Simulation summary

We ran DFT-r2SCAN on substitutional In on the Al site in LuAuAl (#157) (1 in 9) and found that its average DOS within approximately ±0.4 eV of the Fermi level is 0.452 states/eV per atom.

When a neutral Cu interstitial defect in TlIrCrO6 (#149) (27-atom cell) is calculated with DFT-PBEsol (remark: doubtful), the maximum host-atom displacement is 0.217 Å.

We ran DFT-r2SCAN on B4AlSbP2As2 (#44) and found that its V/N is 15.0 A^3/atom.

We ran DFT-r2SCAN on a (11-20)-oriented TiSiC2 surface (#156) (9.7 Å film) and found that its ionisation energy is 4.31 eV.

When a (11-20)-oriented CoPt3Cu3 surface (#160) (6.6 Å film) is calculated with DFT-PBEsol, the average DOS within approximately ±0.2 eV of the Fermi level is 1.169 states/eV per atom, the spin polarization near E_F is -21.06 % and the maximum site-projected spin moment is 1.837 Bohr magnetons.

We ran DFT-r2SCAN on Ba2Cu3AuP8 (C2) and found that its directionally averaged hole effective mass (harmonic mean) is 0.298 m_0 and its enthalpy of mixing ΔH_mix from the Fddd end members BaAu2P4 and BaCu2P4 is -0.105 meV atom⁻¹.

When a neutral Sc vacancy in YSc2N (R-3m) (36-atom cell) is calculated with DFT-PBEsol, the average DOS within approximately ±0.4 eV of the Fermi level is 0.981 states/eV per atom.

We ran DFT-r2SCAN on BaSrTe2 (R-3m) and found that its V/N is 40.8 A^3/atom.

We ran vdW-DF3-opt1 on a (100)-oriented In3GaAlSb5 surface (#44) (9.0 Å film) and found that its calculated minimum direct band gap is 0.506 eV.

When Ti2Au2C (R-3m) is calculated with DFT-HSE06, the average DOS within approximately ±0.2 eV of the Fermi level is 0.304 states/eV per atom.

When NbW6Mo (Cmmm) is calculated with rMS-RPBEl, the average DOS within approximately ±0.4 eV of the Fermi level is 0.418 states/eV per atom.

We ran DFT-r2SCAN on a (001)-oriented IrAl3 surface (#63) (16.9 Å film) and found that its average DOS within approximately ±0.2 eV of the Fermi level is 0.263 states/eV per atom.

When a (11-20)-oriented RuPtAl4 surface (#166) (4.1 Å film) is calculated with DFT-r2SCAN, the mean NN distance is 2.438 Å, the z_max − z_min of the slab's atomic positions is 2.124 Å and the minimum nearest-neighbour distance is 2.411 Å.

We ran rVV10 on VAl2Cl8 (C2/c) and found that its maximum site-projected spin moment is 2.552 Bohr magnetons.

We ran DFT-r2SCAN on Ag substituting for Zn in Sc4ZrZn (P4/mmm) (1 in 4) and found that its lattice constant a is 3.258 Å, its c-axis length is 12.87 Å, its average distance from the dopant site to its 8 nearest neighbors is 2.902 Å and its relative change in volume per atom is 0.587 %.

When V5W4Cr (P4/mmm) is calculated with DFT-r2SCAN, the lattice constant a is 3.039 Å, the c-axis length is 15.17 Å, the theoretical density is 12.36 g cm⁻³, the mean NN distance is 2.621 Å and the minimum nearest-neighbour distance is 2.569 Å.